Computed values

Crystal; Space group; Theory; Shear modulus [GPa]; Young's modulus [GPa]; expt.
U-Mn-Zn compound UMnZn2; P21/m; r2SCAN; 51; 131; -
vanadium oxide VO; Pmmn; r2SCAN+U; 105; 264; -
CrSi; P213; r2SCAN; 113; 274; Young's modulus 269.78 GPa
Ni2O(PO4); Pnma; r2SCAN; 67; 177; -
Ba3H5I; P-6m2; r2SCAN+rVV10; 19; 48; -
Tb2CBr2; R-3m; r2SCAN+D4; 21; 54; -
zirconium germanide Zr3Ge; P42/n; r2SCAN+rVV10; 58; 150; -
K2PtAs2Se6; P-3; r2SCAN+rVV10; 16; 41; -
hafnium zirconium carbide HfZrC; Imma; r2SCAN; 77; 196; -
cadmium zirconium nitride CdZr6N4; Cmcm; r2SCAN; 100; 254; -
Zr-Nb-Fe compound ZrNb2Fe9; P3m1; r2SCAN; 87; 220; -
Ag-Au compound Ag2Au3; P4/m; r2SCAN+rVV10; 31; 86; -
rubidium barium osmium oxide Rb2BaOsO6; R-3; r2SCAN; 21; 56; -
magnesium mercury cadmium selenide Mg2HgCdSe4; I-42m; r2SCAN; 16; 43; -
lanthanum ruthenium silicide LaRuSi3; I4mm; r2SCAN+rVV10; 67; 171; -
double perovskite Sr2MgUO6; -; r2SCAN; 58; 149; -
Sm3SnN; Pm-3m; r2SCAN; 59; 145; -
YZr4Ru5; P4/mmm; r2SCAN; 81; 210; -
cesium tungsten nitride CsWN2; Fd-3m; r2SCAN; 29; 81; -
V2O3(SeO4)2; C2/c; r2SCAN; 27; 65; -
cobalt gallium germanide Co3Ga2Ge2; Immm; r2SCAN+rVV10; 79; 203; -
cesium calcium chloride Cs3Ca2Cl7; I4/mmm; r2SCAN+rVV10; 11; 28; -
PbSb2O6; P-31m; r2SCAN; 48; 124; -
strontium rhodium oxide Sr4RhO6; R-3c; r2SCAN; 55; 141; -
Y4BS3; R-3m; r2SCAN+rVV10; 57; 143; -
MgGaO(BO3); Pnma; r2SCAN+rVV10; 83; 214; -
Mg2Al2Se4S; P-3m1; r2SCAN+rVV10; 23; 57; -
FeB-type HfB; Pnma; r2SCAN+rVV10; 178; 415; -
yttrium vanadium boride YVB4; Pbam; r2SCAN+rVV10; 207; 471; -
hafnium titanium gallium antimonide Hf3Ti7Ga3Sb3; P-62m; r2SCAN+rVV10; 67; 172; -
AlZr4N3; P63/mmc; r2SCAN; 123; 303; -
Sc-Rh compound Sc6Rh5; I4/mmm; r2SCAN; 57; 150; -